First-principles data

Within HISS, P_N in ordered Sc1.5Al0.5N (P6_3/mmc, no. 194) (1 in 16) is found to have a density of states within about 0.4 eV of the Fermi level of 0.249 states/eV per atom.

Within DFT (LDA), ordered In0.5Ga1.5NSb (C2, no. 5) is found to have a density of states within about 0.4 eV of the Fermi level of 0.171 states/eV per atom.